crystal; symmetry; measured; theory; ΔH_f [eV per atom]
orthorhombic Cl2La2OSe; Pmc21, No. 26; -; r2SCAN meta-GGA; -2.95
Y2MnCrO6; P21/c; -; r2SCAN+U; -3.11
tetragonal InLaMgZn2; I-4m2, No. 119; -; r2SCAN meta-GGA; -0.43
triclinic C18H12Cl2N2O; P-1, No. 2; -; r2SCAN+rVV10; -0.02
tetragonal AuGa4Ir3Y2; P-4m2, No. 115; -; r2SCAN meta-GGA; -0.74
monoclinic HfNi2Pd2Sb4Zr2; Pm, No. 6; -; r2SCAN meta-GGA; -0.64
orthorhombic GeLa3P; Pmmn, No. 59; -; r2SCAN+rVV10; -1.13
hexagonal In3LaNi2; P6/mmm, No. 191; -; r2SCAN meta-GGA; -0.39
orthorhombic Ca5F2N4Ti; Amm2, No. 38; -; r2SCAN meta-GGA; -1.97
cubic CuMn4NiSe8; F-43m, No. 216; -; r2SCAN meta-GGA; -0.65
Rh2InTe; P21/c; -; r2SCAN meta-GGA; -0.41
monoclinic Br2Cl2Si; C2/c, No. 15; -; r2SCAN+rVV10; -1.19
monoclinic Al2Ga4Zn; P21/m, No. 11; -; r2SCAN meta-GGA; 0.12
orthorhombic CuPtS3Sb; P212121, No. 19; -; r2SCAN meta-GGA; -0.43
rhombohedral Br3Cl3CsNb; R3m, No. 160; -; r2SCAN+rVV10; -1.56
orthorhombic BBr6P; Pnma, No. 62; -; r2SCAN+rVV10; -0.52
monoclinic C14H9IN4O2; P21, No. 4; -; r2SCAN+rVV10; 0.07
orthorhombic EuIrRh; Imma, No. 74; -; r2SCAN meta-GGA; -0.55
orthorhombic CTiZr; Pmmn, No. 59; -; r2SCAN meta-GGA; -0.69
Ta2V3P2; C2/m; -; r2SCAN meta-GGA; -0.76
CoRh2Ir; Pmmm; -; r2SCAN meta-GGA; 0.03
Ni2In-type Rb2S; P63/mmc; Rb2S (Fm-3m): formation enthalpy = -83.2 kcal/mol (298 K); r2SCAN+rVV10; -1.20
trigonal Cl6KSrTl; P-31c, No. 163; -; r2SCAN+rVV10; -1.88
monoclinic AgBeF5K; C2/c, No. 15; -; r2SCAN meta-GGA; -2.58
tetragonal CuNiZr4; P4/mcc, No. 124; -; r2SCAN meta-GGA; -0.21
TiP; P63/mmc; TiP (hexagonal, P63/mmc): formation enthalpy = -283 kJ/mol (298 K); r2SCAN meta-GGA; -1.27
Fe7Co4Ga; P-1; -; r2SCAN meta-GGA; -0.14
tetragonal CrMn3Ni12; P4/mmm, No. 123; -; r2SCAN meta-GGA; -0.14
rhombohedral MgNp3O12Rb2; R-3m, No. 166; -; r2SCAN meta-GGA; -2.73
cubic GeNb6Sb; Pm-3, No. 200; -; r2SCAN meta-GGA; -0.33
trigonal CNSi2Ti4; P-3m1, No. 164; -; r2SCAN meta-GGA; -1.08
cubic CaInRh4; F-43m, No. 216; -; r2SCAN meta-GGA; -0.31